hexagonal ZnO (P63mc) with Tl substituting for 6.25% of the Zn atoms (2.6×10²¹ cm⁻³), neutral dopants in a periodic supercell, undoped r2SCAN lattice parameters, without SOC / LAK on r²SCAN geometries (remark: not checked against measurements) / mean energy of the Tl s level in the conduction band (above the valence band edge): 1.94 eV / bottom of the Tl s level in the conduction band (above the valence band edge): 1.25 eV / top of the Tl s level in the conduction band (above the valence band edge): 2.21 eV / filling of the Tl s level in the conduction band: 38 % / share on Tl of the Tl s level in the conduction band: 33 %